Simulation summary

compound; space group; system; theory; remark; hole mass (harmonic mean over directions) [m_e]
GeBi2S4; No. 166; sheet, 2 monolayers; HLE17; doubtful; 0.903